[r2SCAN+rVV10] Cu4Bi2O (I4/mmm): volume = 15.9 Å³ per atom
[r2SCAN] CaCoCrWSe6 (P1): density = 6.04 g/cm³, energy above competing phases = 98 meV/atom, cohesive energy = 4.19 eV/atom, states at Fermi level = 0.14 per eV per atom